DFT results

We ran HSE06 hybrid DFT on Al2In2PAs3 [C2/m] (+3.6% biaxial strain in the (001) plane, other dimensions held) and found that its calculated band gap is 0.00 eV.
We ran r2SCAN meta-GGA on rock salt indium mononitride and found that its calculated band gap is 0.42 eV. When InN (wurtzite, P63mc) is measured, the band gap is 0.7 eV (298 K, approximate).
When magnesium boronitride [P6_3/mmc] (at 8 GPa) is calculated with SCAN0, the calculated band gap is 3.60 eV.
When Zr4In3 [P6/mmm] is calculated with HSE03, the calculated band gap is 0.00 eV.
When ordered AlP0.5Sb0.5 [R3m] is calculated with HSE06 hybrid DFT, the calculated band gap is 1.07 eV.
When CoNiVSi3 [I2_12_12_1] is calculated with HSEsol, the calculated band gap is 0.43 eV.
We ran HSE06 hybrid DFT on BaSr2Cd [I4/mmm] and found that its calculated band gap is 0.00 eV.
When Sb3InSe2S2Te2 [Cm] (on the lattice of Sb3GaSe2S2Te2) is calculated with M05-2X, the calculated band gap is 2.67 eV.
When KAlTe2 [C2/c] is calculated with HSE06 hybrid DFT, the calculated band gap is 2.97 eV.
When ordered GaTa0.5Nb0.5O4 [Cm] is calculated with HSE06 hybrid DFT, the calculated band gap is 5.25 eV.
We ran HSEsol+SOC on ordered In0.625Al0.375P [R3m] and found that its calculated band gap is 1.73 eV.
We ran HSE12s on NbMoSi4C6 [P3m1] and found that its calculated band gap is 0.00 eV.